Relaxed structures from a DFT study of interstitial O near the interface of Hf0.5Zr0.5O2/SiO2 on Si(001)

They can include metastable forms and reference structures, such as a clean host or a free molecule. Learned potentials proposed many of the starting structures, and made any amorphous part.

A periodic cell (H4Hf17O131Si122Zr16, charge -2), relaxed in r2SCAN:
290
Lattice="10.8885 0 0 0 10.8885 0 1.0861 -0.355 38.0228" pbc="T T T"
O 2.885 2.765 0.216
Si 4.032 3.926 0.286
O 8.36 8.214 0.267
Si 9.508 9.371 0.257
Si 1.627 1.755 0.441
Si 1.998 7.07 0.351
Si 4.122 9.404 0.402
Si 7.288 7.016 0.511
Si 7.533 1.875 0.594
Si 9.239 3.623 0.634
Si 0.272 8.209 1.539
Si 2.873 0.08 1.627
Si 8.508 0.087 1.73
Si 5.697 2.863 1.665
Si 3.032 5.515 1.735
Si 5.666 8.22 1.727
Si 8.374 5.434 1.834
Si 0.14 2.79 1.888
Si 4.311 1.426 2.98
Si 9.835 6.855 3.019
Si 1.565 9.569 3.011
Si 7.058 9.613 3.041
Si 1.59 4.197 3.093
Si 4.368 6.846 3.13
Si 9.807 1.338 3.225
Si 6.962 4.16 3.178
Si 5.66 0.067 4.391
Si 2.96 2.774 4.39
Si 2.944 8.229 4.401
Si 8.429 8.212 4.378
Si 0.285 -0.018 4.509
Si 8.374 2.753 4.465
Si 0.248 5.534 4.463
Si 5.67 5.515 4.548
Si 1.633 1.41 5.804
Si 7.008 1.399 5.801
Si 4.281 4.119 5.817
Si 9.759 4.137 5.797
Si 1.604 6.883 5.805
Si 7.083 6.882 5.82
Si 9.761 9.535 5.814
Si 4.313 9.586 5.778
Si 8.387 0.032 7.135
Si 2.974 0.054 7.179
Si 0.238 2.765 7.151
Si 5.66 2.764 7.158
Si 2.938 5.504 7.157
Si 8.413 5.49 7.184
Si 0.23 8.192 7.183
Si 5.686 8.231 7.157
Si 4.335 1.415 8.546
Si 9.741 1.395 8.499
Si 1.585 4.148 8.516
Si 7.022 4.117 8.52
Si 4.32 6.843 8.514
Si 1.592 9.563 8.521
Si 7.051 9.582 8.529
Si 9.766 6.841 8.561
Si 11.077 0.01 9.856
Si 5.712 0.058 9.893
Si 8.368 2.738 9.877
Si 2.973 2.814 9.866
Si 5.668 5.476 9.888
Si 11.115 5.471 9.911
Si 2.969 8.209 9.88
Si 8.387 8.207 9.905
Si 1.579 1.409 11.107
Si 9.702 4.109 11.228
Si 1.602 6.848 11.244
Si 4.37 9.566 11.223
Si 7.045 1.389 11.315
Si 4.335 4.135 11.303
Si 7.009 6.843 11.254
Si 9.725 9.565 11.296
Si 2.981 0.109 12.435
Si 11.075 2.679 12.472
Si 2.978 5.542 12.636
Si 8.352 5.48 12.611
Si 11.125 8.195 12.61
Si 8.344 -0.013 12.726
Si 5.694 2.756 12.691
Si 5.694 8.211 12.658
Si 1.546 4.065 13.749
Si 1.682 9.628 13.782
Si 4.295 1.334 13.964
Si 9.795 1.345 13.968
Si 9.747 6.833 13.963
Si 7.024 4.142 14.073
Si 4.266 6.951 14.075
Si 7.016 9.505 14.186
Si 2.639 2.536 15.105
Si 10.951 5.202 15.113
Si 0.566 0.197 15.206
Si 8.733 2.979 15.242
Si 5.85 5.791 15.347
Si 3.29 8.8 15.265
Si 5.11 10.425 15.277
Si 8.254 7.865 15.49
O 1.577 1.407 15.626
O 9.857 4.098 15.701
O 7.067 6.788 15.79
H 0.861 5.834 16.184
O 3.066 3.33 16.448
O 8.182 2.196 16.562
O 11.217 10.268 16.605
H 5.391 -0.026 16.674
O 5.079 5.452 16.736
O 2.502 8.679 16.724
O 8.935 8.129 16.958
Si 1.299 9.387 17.596
O 6.475 3.611 17.848
Si 2.583 3.389 18.002
O 10.038 5.934 17.973
Si 7.839 2.757 18.056
O 1.058 3.99 18.076
Si 5.301 4.688 18.145
Si 9.792 7.521 18.22
O 11.235 8.258 18.246
O 9.216 3.507 18.514
O 2.669 1.913 18.619
O 3.82 4.233 18.655
Si 10.499 4.524 18.668
O 1.987 10.284 18.74
O 7.375 1.583 19.03
O 5.934 5.618 19.295
Si 2.082 0.778 19.612
O 8.983 7.752 19.619
O 0.57 1.274 19.943
O 6.624 10.119 19.985
O 10.741 4.795 20.222
Si 7.504 0.578 20.295
O 9.111 0.289 20.367
Si 6.375 5.251 20.825
O 2.951 0.605 20.942
O 7.822 4.587 21.044
Si 10.346 1.04 21.074
Si 9.196 8.03 21.221
O 5.279 4.205 21.439
Hf 5.985 8.865 21.362
O 6.375 6.731 21.496
O 10.406 8.974 21.493
O 3.251 5.776 21.648
O 7.106 1.203 21.709
O 4.13 8.259 21.84
O 9.982 2.432 21.884
Zr 9.714 4.487 21.853
O 7.877 8.644 22.041
O 9.326 6.632 22.079
O 1.549 7.714 22.122
O 2.858 3.164 22.196
Si 3.889 4.395 22.22
O 10.929 0.278 22.375
Si 3.014 7.205 22.358
O 5.35 10.336 22.604
Hf 3.195 1.082 22.887
Zr 0.671 9.23 23.127
O 11.292 4.789 23.156
O 2.551 9.986 23.324
Zr 7.585 6.686 23.371
Hf 6.53 0.893 23.615
O 4.915 2.024 23.581
O 1.558 1.817 23.735
O 6.451 5.069 23.813
O 3.819 4.66 23.86
O 8.842 4.869 23.925
Hf 10.402 1.54 24
O 3.329 7.225 24.025
O 5.864 7.662 24.045
O 8.379 1.983 24.056
Hf 1.86 3.817 24.201
Zr 4.407 9.234 24.164
O 11.451 7.791 24.647
Zr 10.402 5.988 24.794
O 8.718 7.45 24.85
O 10.605 10.628 24.788
O 6.246 10.15 24.913
Hf 5.021 5.969 25.004
O 3.746 0.374 25.096
Zr 7.48 3.629 25.056
O 10.972 3.08 25.29
O 1.379 5.454 25.483
O 6.522 1.688 25.622
O 2.692 3.009 25.91
O 5.568 4.078 25.902
Hf 2.117 7.299 26.014
O 3.681 8.729 26.027
Zr 4.562 2.271 26.097
O 6.689 6.242 26.344
O 3.728 6.032 26.524
O 8.583 9.703 26.608
O 9.756 5.933 26.658
Zr 6.754 10.574 26.837
O 1.437 0.771 26.918
Hf 8.262 7.553 26.873
O 1.206 9.072 26.855
Zr 2.982 10.419 26.931
Hf 10.475 10.423 26.86
O 7.969 3.696 26.952
O 9.896 1.457 27.114
Hf 0.867 2.686 27.192
O 4.739 0.641 27.452
O 6.447 8.719 27.633
Zr 6.441 4.832 27.918
O 1.781 6.786 28.033
O 4.965 3.22 28.15
O 9.903 7.863 28.106
O 7.28 1.037 28.274
O 10.371 3.874 28.282
O 2.27 3.58 28.375
Hf 8.835 2.444 28.526
Zr 3.211 5.413 28.523
O 7.972 6.118 28.596
Hf 9.918 5.824 28.831
O 2.853 9.525 28.78
O 5.131 6.221 28.897
O 10.67 10.295 28.881
Zr 11.707 8.504 29.01
Zr 5.557 1.621 29.371
O 11.67 1.762 29.548
O 7.236 3.459 29.465
Hf 5.709 8.262 29.502
O 5.356 10.365 29.801
O 3.63 1.364 29.964
O 11.044 6.921 30.188
Hf 2.235 2.854 30.347
O 9.111 1.785 30.391
O 2.705 5.013 30.359
O 7.374 8.3 30.428
Hf 3.38 10.183 30.604
Zr 10.798 0.365 30.812
O 9.486 4.633 30.782
O 4.26 8.322 30.869
O 1.332 9.369 30.853
O 9.792 9.236 31.166
O 5.724 2.612 31.322
Zr 7.79 3.357 31.495
Si 8.305 8.803 31.636
O 0.924 3.667 31.727
O 1.959 0.816 31.793
Si 10.493 4.515 32.042
O 7.203 5.158 32.137
Hf 11.194 7.883 32.147
O 3.342 3.309 32.157
O 2.19 7.335 32.423
O 7.679 10.092 32.377
Zr 2.437 5.261 32.519
O 8.666 7.444 32.517
O 9.979 0.572 32.649
Si 4.733 2.681 32.629
O 4.266 5.861 32.587
O 11.028 5.885 32.676
O 7.67 1.859 32.811
O 3.364 9.818 32.769
Si 7.363 6.491 33.037
Hf 4.197 7.761 32.988
Si 2.857 0.423 33.124
Si 8.431 0.468 33.093
O 4.306 1.188 33.114
O 6.207 7.599 33.071
O 9.716 3.672 33.231
O 5.348 3.452 33.937
O 11.034 8.835 33.93
O 2.055 0.667 34.493
O 2.251 5.209 34.538
O 7.704 5.913 34.518
O 8.207 0.206 34.699
Si 10.06 3.466 34.843
O 3.638 7.466 34.908
O 11.524 2.77 35.167
O 8.802 2.651 35.45
Si 10.88 8.325 35.438
Si 1.992 1.902 35.538
O 3.471 2.594 35.498
Si 5.078 2.929 35.452
O 9.964 4.935 35.526
Si 2.516 6.468 35.495
O 9.467 7.537 35.543
Si 7.793 1.396 35.694
O 6.196 1.746 35.677
Si 8.812 6.084 35.652
O 1.164 7.307 35.836
O 5.383 3.936 36.725
O 10.865 9.405 36.713
O 1.897 1.261 37.045
O 2.844 5.882 37.012
O 8.045 5.973 37.096
O 8.134 0.885 37.194
H 5.853 9.63 37.222
H 10.858 3.681 37.349
O 4.117 7.917 37.975

A periodic cell (H4Hf17O131Si122Zr16, charge -2), relaxed in r2SCAN:
290
Lattice="10.8885 0 0 0 10.8885 0 1.0861 -0.355 38.0228" pbc="T T T"
O 2.849 2.715 0.178
O 8.315 8.141 0.192
Si 9.485 9.269 0.249
Si 4.025 3.845 0.273
Si 1.577 1.716 0.377
Si 1.986 7.005 0.354
Si 7.192 6.978 0.358
Si 4.081 9.366 0.379
Si 7.522 1.799 0.538
Si 9.191 3.574 0.579
Si 0.238 8.122 1.534
Si 2.813 0.035 1.586
Si 5.674 2.767 1.632
Si 8.487 0.016 1.695
Si 3.025 5.445 1.718
Si 8.282 5.392 1.72
Si 5.635 8.173 1.68
Si 0.097 2.748 1.834
Si 4.265 1.36 2.95
Si 9.76 6.776 2.966
Si 1.525 9.514 2.983
Si 7.026 9.555 3.006
Si 1.555 4.139 3.058
Si 6.928 4.106 3.121
Si 4.348 6.8 3.1
Si 9.778 1.288 3.183
Si 8.392 8.154 4.345
Si 5.623 0.008 4.358
Si 2.925 2.72 4.362
Si 8.343 2.707 4.421
Si 0.197 5.474 4.418
Si 2.914 8.179 4.37
Si 5.644 5.459 4.511
Si 0.251 10.824 4.479
Si 1.602 1.358 5.78
Si 6.973 1.352 5.761
Si 4.248 4.07 5.785
Si 9.727 4.08 5.769
Si 1.559 6.831 5.762
Si 7.052 6.826 5.793
Si 4.282 9.531 5.754
Si 9.725 9.484 5.78
Si 8.353 -0.014 7.103
Si 0.209 2.715 7.128
Si 5.63 2.717 7.129
Si 2.901 5.458 7.123
Si 5.657 8.178 7.133
Si 2.947 0.005 7.156
Si 8.386 5.44 7.159
Si 11.087 8.146 7.153
Si 9.709 1.347 8.474
Si 4.307 1.369 8.525
Si 1.556 4.103 8.493
Si 6.993 4.069 8.497
Si 4.286 6.796 8.488
Si 9.739 6.796 8.539
Si 1.563 9.515 8.497
Si 7.022 9.536 8.505
Si 11.05 -0.033 9.834
Si 2.946 2.772 9.847
Si 5.687 0.015 9.876
Si 8.342 2.695 9.857
Si 5.64 5.432 9.865
Si 11.09 5.429 9.893
Si 2.944 8.167 9.859
Si 8.361 8.164 9.886
Si 1.55 1.369 11.09
Si 9.676 4.069 11.213
Si 1.58 6.808 11.228
Si 6.982 6.798 11.237
Si 4.345 9.524 11.208
Si 7.021 1.349 11.299
Si 4.311 4.095 11.287
Si 9.701 9.525 11.279
Si 2.957 0.073 12.419
Si 11.051 2.642 12.463
Si 8.326 5.439 12.602
Si 2.958 5.505 12.625
Si 5.672 8.169 12.646
Si 11.105 8.16 12.595
Si 8.326 -0.048 12.713
Si 5.674 2.721 12.679
Si 1.525 4.03 13.738
Si 1.66 9.595 13.771
Si 4.271 1.302 13.948
Si 9.727 6.798 13.949
Si 9.77 1.312 13.966
Si 7.002 4.102 14.077
Si 4.248 6.911 14.073
Si 6.999 9.468 14.17
Si 2.625 2.512 15.102
Si 10.929 5.169 15.102
Si 0.551 0.171 15.196
Si 8.712 2.942 15.257
Si 3.274 8.771 15.251
Si 5.094 10.393 15.256
Si 5.837 5.76 15.357
Si 8.246 7.837 15.485
O 1.562 1.382 15.619
O 9.836 4.069 15.698
O 7.06 6.758 15.779
H 0.836 5.805 16.173
O 3.056 3.312 16.442
O 8.181 2.172 16.594
O 11.206 10.247 16.598
H 5.373 -0.059 16.654
O 2.498 8.668 16.717
O 5.09 5.441 16.764
O 8.926 8.101 16.954
Si 1.295 9.374 17.588
O 6.492 3.605 17.875
Si 2.587 3.38 18.001
O 10.033 5.924 17.993
Si 7.853 2.747 18.09
O 1.069 3.993 18.085
Si 5.316 4.678 18.175
Si 9.79 7.513 18.223
O 11.236 8.242 18.238
O 9.236 3.495 18.529
O 2.656 1.9 18.613
O 3.83 4.21 18.661
Si 10.51 4.52 18.688
O 1.975 10.275 18.734
O 7.395 1.596 19.094
O 5.941 5.601 19.337
Si 2.071 0.766 19.606
O 9.001 7.774 19.629
O 11.453 1.262 19.961
O 6.627 10.151 20.069
O 10.76 4.791 20.24
Si 7.502 0.612 20.38
O 9.106 0.315 20.473
O 2.95 0.599 20.934
Si 6.407 5.244 20.865
Si 10.371 1.058 21.131
O 7.857 4.579 21.069
Si 9.234 8.047 21.231
Hf 6.017 8.851 21.417
O 5.307 4.199 21.479
O 6.418 6.726 21.537
O 10.45 8.988 21.505
O 3.295 5.794 21.719
O 7.092 1.246 21.79
O 4.148 8.276 21.823
O 10.041 2.46 21.934
Zr 9.748 4.513 21.887
O 9.36 6.645 22.079
O 7.925 8.647 22.074
O 2.883 3.174 22.217
O 1.569 7.699 22.194
Si 3.918 4.399 22.257
O 10.983 0.301 22.423
Si 3.053 7.236 22.405
O 5.495 10.27 22.743
Hf 3.146 1.077 22.878
O 11.332 4.851 23.188
Zr 0.691 9.238 23.161
O 2.582 9.979 23.315
Zr 7.642 6.718 23.412
O 4.904 1.945 23.621
Hf 6.621 0.882 23.723
O 1.576 1.859 23.776
O 6.484 5.081 23.81
O 3.863 4.634 23.91
O 8.887 4.939 23.959
Hf 10.428 1.569 24.065
O 8.44 2.027 24.074
O 3.396 7.267 24.074
O 5.921 7.705 24.095
Hf 1.86 3.866 24.244
Zr 4.446 9.27 24.263
O 11.509 7.844 24.72
O 10.572 10.628 24.816
Zr 10.457 6.037 24.85
O 8.807 7.532 24.851
Hf 5.072 5.981 25.016
O 3.641 0.391 25.093
Zr 7.512 3.7 25.095
O 6.143 10.245 25.185
O 10.993 3.152 25.319
O 1.443 5.516 25.534
O 6.568 1.844 25.568
Zr 4.553 2.264 25.795
O 2.701 3.06 25.959
O 5.575 4.113 25.968
Hf 2.177 7.371 26.089
O 3.712 8.831 26.137
O 6.825 6.222 26.279
O 3.829 6.131 26.558
O 9.783 5.97 26.701
O 8.518 9.79 26.725
O 1.397 0.831 26.861
Hf 8.324 7.631 26.873
O 1.244 9.17 26.908
Hf 10.436 10.462 26.879
O 8.02 3.778 26.99
Zr 2.951 10.543 26.975
O 9.904 1.511 27.098
Zr 6.6 10.457 27.194
Hf 0.922 2.764 27.252
O 4.679 0.941 27.391
O 6.538 8.503 27.657
Zr 6.529 4.96 27.936
O 1.94 6.921 28.097
O 10.007 7.932 28.068
O 7.27 1.167 28.288
O 10.395 3.955 28.316
O 4.914 3.662 28.423
O 2.281 3.764 28.389
Hf 8.88 2.521 28.491
Zr 3.376 5.489 28.544
O 7.994 6.287 28.677
Hf 9.95 5.894 28.881
O 2.726 9.739 28.931
O 10.614 10.374 28.924
O 5.266 6.311 28.963
Zr 0.829 8.557 29.053
Zr 5.636 2.005 29.262
O 5.479 10.239 29.315
O 0.95 1.875 29.363
O 7.305 3.541 29.474
Hf 6.111 8.1 29.665
O 3.824 1.448 29.995
O 7.902 8.912 30.052
O 11.131 6.945 30.175
O 9.296 1.912 30.348
Hf 2.369 2.939 30.305
O 2.939 5.085 30.406
Hf 3.8 10.255 30.458
Zr 10.894 0.533 30.673
O 9.533 4.774 30.841
O 0.925 9.43 30.949
O 4.616 8.501 30.988
O 5.867 2.495 31.314
Zr 7.892 3.371 31.558
O 1.058 3.763 31.644
O 6.952 7.283 31.581
Si 8.009 8.58 31.634
O 1.907 1.045 31.679
Si 10.621 4.591 32.029
O 3.537 3.393 32.115
O 6.927 4.886 32.22
O 2.45 7.284 32.249
Hf 11.34 7.925 32.243
O 9.38 8.039 32.191
O 9.894 0.167 32.393
O 7.508 9.934 32.394
Zr 2.688 5.309 32.5
Si 4.861 2.636 32.594
O 3.213 9.921 32.609
O 11.256 5.885 32.727
O 7.793 1.745 32.754
O 4.698 6.04 32.766
Si 8.399 0.271 32.999
Si 2.77 0.546 32.976
O 4.29 1.169 33.007
Si 6.409 6.34 32.98
O 9.804 3.652 33.136
Hf 4.12 8.079 33.196
O 5.963 7.832 33.71
O 5.424 3.356 33.944
O 11.382 8.752 34.063
O 7.464 5.969 34.279
O 1.981 0.781 34.354
O 2.435 5.19 34.494
O 8.274 0.101 34.634
Si 10.016 3.495 34.784
O 3.303 7.634 34.971
O 11.522 2.88 35.151
O 8.817 2.573 35.347
O 9.351 7.569 35.314
Si 5.115 2.825 35.446
O 9.721 4.967 35.375
Si 8.571 6.153 35.402
Si 1.97 1.948 35.478
O 3.495 2.549 35.459
Si 2.404 6.416 35.532
Si 10.852 8.175 35.453
Si 7.836 1.298 35.609
O 6.222 1.624 35.631
O 11.805 6.952 35.921
O 5.426 3.828 36.716
O 10.892 9.264 36.712
O 7.876 6.077 36.908
O 1.863 1.256 36.963
O 2.858 5.824 37.004
O 8.183 0.817 37.12
H 5.801 9.587 37.19
H 10.792 3.626 37.282
O 4.081 7.867 37.971

A periodic cell (H4Hf17O131Si122Zr16, charge -2), relaxed in r2SCAN:
290
Lattice="10.8885 0 0 0 10.8885 0 1.0861 -0.355 38.0228" pbc="T T T"
O 2.839 2.695 0.192
O 8.315 8.129 0.211
Si 4.014 3.826 0.288
Si 9.485 9.258 0.265
Si 1.572 1.69 0.391
Si 1.993 6.995 0.354
Si 7.2 6.961 0.386
Si 4.086 9.356 0.395
Si 7.516 1.786 0.552
Si 9.19 3.558 0.59
Si 0.242 8.108 1.541
Si 2.815 0.019 1.604
Si 5.671 2.755 1.646
Si 8.485 0.004 1.71
Si 3.02 5.433 1.727
Si 8.288 5.375 1.741
Si 5.635 8.159 1.696
Si 0.095 2.731 1.846
Si 4.265 1.348 2.966
Si 9.765 6.764 2.98
Si 1.526 9.498 2.997
Si 7.025 9.542 3.021
Si 1.551 4.126 3.069
Si 6.926 4.092 3.136
Si 4.345 6.786 3.112
Si 9.775 1.276 3.197
Si 5.624 -0.004 4.373
Si 2.924 2.71 4.374
Si 8.341 2.694 4.437
Si 0.198 5.462 4.433
Si 8.394 8.142 4.358
Si 2.914 8.165 4.385
Si 5.643 5.447 4.525
Si 0.251 10.81 4.492
Si 1.601 1.347 5.792
Si 6.972 1.34 5.777
Si 4.247 4.059 5.799
Si 9.726 4.07 5.783
Si 1.559 6.818 5.777
Si 7.052 6.815 5.805
Si 4.282 9.52 5.768
Si 9.725 9.473 5.794
Si 8.354 -0.025 7.118
Si 0.209 2.705 7.141
Si 5.63 2.707 7.143
Si 2.902 5.447 7.138
Si 5.658 8.168 7.146
Si 2.947 -0.004 7.169
Si 8.386 5.43 7.173
Si 11.087 8.135 7.167
Si 9.709 1.337 8.488
Si 4.306 1.361 8.539
Si 1.556 4.093 8.508
Si 6.992 4.06 8.51
Si 4.286 6.787 8.502
Si 1.563 9.506 8.51
Si 7.021 9.526 8.52
Si 9.738 6.786 8.553
Si 11.051 -0.042 9.847
Si 5.687 0.007 9.889
Si 8.343 2.686 9.87
Si 2.947 2.764 9.863
Si 5.64 5.424 9.879
Si 11.09 5.421 9.908
Si 2.944 8.159 9.872
Si 8.362 8.155 9.902
Si 1.55 1.36 11.105
Si 9.677 4.06 11.227
Si 1.581 6.801 11.241
Si 4.343 9.518 11.22
Si 7.022 1.343 11.312
Si 4.311 4.088 11.302
Si 6.981 6.789 11.251
Si 9.703 9.517 11.293
Si 2.956 0.064 12.436
Si 11.052 2.635 12.479
Si 8.325 5.429 12.615
Si 2.96 5.501 12.639
Si 11.107 8.153 12.609
Si 8.328 -0.053 12.725
Si 5.676 2.715 12.693
Si 5.671 8.164 12.656
Si 1.528 4.026 13.752
Si 1.659 9.588 13.791
Si 4.273 1.298 13.961
Si 9.771 1.306 13.982
Si 9.727 6.79 13.958
Si 7.002 4.096 14.095
Si 4.248 6.912 14.086
Si 7 9.463 14.179
Si 2.628 2.509 15.116
Si 10.93 5.164 15.114
Si 0.552 0.168 15.216
Si 8.713 2.935 15.275
Si 3.278 8.773 15.273
Si 5.099 10.391 15.269
Si 5.837 5.761 15.366
Si 8.247 7.833 15.49
O 1.564 1.38 15.628
O 9.838 4.064 15.712
O 7.063 6.754 15.793
H 0.838 5.804 16.182
O 3.06 3.302 16.459
O 8.19 2.165 16.614
O 11.214 10.255 16.625
H 5.382 -0.06 16.665
O 2.511 8.685 16.744
O 5.077 5.449 16.768
O 8.936 8.108 16.953
Si 1.303 9.385 17.616
O 6.491 3.617 17.855
Si 2.586 3.378 18.017
O 10.033 5.931 17.996
Si 7.847 2.757 18.101
O 1.066 3.993 18.089
Si 5.312 4.682 18.176
Si 9.794 7.521 18.226
O 11.244 8.244 18.25
O 9.229 3.506 18.544
O 2.653 1.905 18.643
O 3.83 4.213 18.67
Si 10.509 4.526 18.692
O 1.973 10.283 18.772
O 7.366 1.627 19.119
O 5.947 5.601 19.333
Si 2.069 0.777 19.646
O 8.998 7.792 19.625
O 11.447 1.274 19.985
O 6.607 10.174 20.088
O 10.767 4.805 20.241
Si 7.481 0.637 20.401
O 9.087 0.348 20.478
Si 6.399 5.269 20.869
O 2.941 0.623 20.979
Si 10.353 1.081 21.144
O 7.851 4.613 21.094
Si 9.23 8.079 21.224
Hf 5.994 8.881 21.441
O 5.293 4.232 21.487
O 6.404 6.761 21.517
O 10.445 9.021 21.495
O 3.273 5.822 21.701
O 7.073 1.26 21.814
O 4.121 8.304 21.801
O 10.03 2.486 21.949
Zr 9.757 4.544 21.891
O 9.363 6.678 22.075
O 7.92 8.673 22.071
O 2.865 3.207 22.242
O 1.549 7.729 22.195
Si 3.9 4.435 22.261
O 10.944 0.318 22.443
Si 3.035 7.262 22.392
O 5.433 10.317 22.751
Hf 3.162 1.116 22.927
O 11.327 4.884 23.207
Zr 0.673 9.258 23.168
Zr 7.642 6.754 23.386
O 2.557 10.006 23.357
O 4.893 2.01 23.641
Hf 6.559 0.906 23.744
O 1.555 1.879 23.791
O 6.481 5.14 23.792
O 3.837 4.702 23.904
O 8.879 4.949 23.95
Hf 10.409 1.583 24.073
O 8.411 2.028 24.081
O 3.376 7.299 24.066
O 5.907 7.747 24.052
Hf 1.862 3.879 24.248
Zr 4.421 9.302 24.276
O 11.479 7.838 24.723
O 10.563 10.642 24.831
Zr 10.427 6.03 24.884
O 8.773 7.524 24.873
Zr 7.497 3.697 25.035
Hf 5.06 6.034 24.996
O 3.66 0.428 25.124
O 6.147 10.232 25.197
O 10.967 3.177 25.322
O 6.531 1.851 25.595
O 1.407 5.517 25.578
O 5.591 4.157 25.886
Zr 4.565 2.309 26.01
O 2.686 3.074 25.958
Hf 2.15 7.378 26.079
O 3.686 8.819 26.134
O 6.751 6.277 26.32
O 3.804 6.126 26.549
O 9.707 5.985 26.735
O 8.511 9.749 26.733
O 1.387 0.84 26.887
O 8.027 3.779 26.935
Hf 8.282 7.618 26.891
O 1.205 9.158 26.929
Hf 10.417 10.474 26.887
Zr 2.93 10.524 26.977
O 9.902 1.527 27.099
Hf 0.885 2.767 27.24
Zr 6.606 10.46 27.2
O 4.683 0.776 27.431
Zr 6.46 4.82 27.844
O 6.477 8.535 27.796
O 4.935 3.354 28.107
O 1.911 6.923 28.1
O 9.955 7.906 28.136
O 7.317 1.178 28.199
O 10.369 3.985 28.33
O 2.265 3.725 28.393
Hf 8.861 2.531 28.494
Zr 3.279 5.464 28.504
O 7.879 6.285 28.733
Hf 9.878 5.902 28.93
O 2.794 9.717 28.933
O 10.599 10.369 28.925
O 5.223 6.068 28.965
Zr 11.694 8.553 29.069
Zr 5.645 1.846 29.328
O 0.876 1.888 29.392
O 7.249 3.513 29.457
O 5.624 -0.253 29.554
Hf 6.259 7.724 29.688
O 3.743 1.464 30.021
O 7.894 8.834 30.093
O 11.116 6.924 30.195
Hf 2.325 2.913 30.326
O 9.237 1.909 30.358
O 2.969 5.034 30.394
Hf 3.917 10.23 30.442
Zr 10.859 0.525 30.691
O 4.735 8.431 30.824
O 9.48 4.786 30.872
O 11.765 9.426 30.954
O 5.815 2.526 31.332
Zr 7.852 3.337 31.561
O 1.028 3.813 31.646
O 1.821 1.063 31.741
O 7.017 7.196 31.652
Si 7.995 8.568 31.681
Si 10.578 4.605 32.053
O 3.471 3.375 32.169
O 2.45 7.278 32.215
O 6.908 4.837 32.278
Hf 11.327 7.926 32.26
O 9.376 8.068 32.254
O 9.842 0.157 32.4
O 7.458 9.914 32.42
Zr 2.643 5.293 32.484
O 3.254 9.905 32.536
Si 4.817 2.637 32.617
O 7.74 1.724 32.765
O 11.216 5.896 32.76
O 4.689 6.022 32.765
Si 8.351 0.255 33.015
Si 2.757 0.516 32.961
O 4.269 1.156 33.009
Si 6.406 6.29 33.033
O 9.789 3.631 33.149
Hf 4.119 8.045 33.184
O 5.956 7.801 33.72
O 5.391 3.345 33.968
O 11.398 8.742 34.083
O 7.455 5.938 34.331
O 2.008 0.696 34.377
O 2.428 5.191 34.484
O 8.242 0.082 34.649
Si 10.014 3.457 34.793
O 3.305 7.629 34.951
O 11.515 2.815 35.145
O 9.364 7.536 35.329
O 8.804 2.549 35.356
O 9.736 4.932 35.392
Si 8.586 6.119 35.432
Si 1.964 1.883 35.484
O 3.475 2.515 35.478
Si 5.092 2.805 35.465
Si 2.412 6.409 35.53
Si 10.859 8.161 35.469
Si 7.817 1.281 35.627
O 6.205 1.609 35.651
O 11.822 6.948 35.941
O 5.406 3.812 36.731
O 10.886 9.252 36.725
O 7.897 6.045 36.938
O 1.857 1.21 36.979
O 2.885 5.82 36.995
O 8.171 0.801 37.136
H 5.808 9.583 37.21
H 10.791 3.608 37.292
O 4.085 7.861 37.977
